Calculated properties

crystal & theory & energy from the start [eV] \\
\hline
HfO2: monoclinic HfO2 with 1 N and 1 Si added, and 1 O removed, in charge state +2, structure 9fcd82 & r2SCAN & -1.39 \\
Si: silicon with 2 Cu and 1 H added, in charge state −1, structure ef4358 & PBEsol & -0.21 \\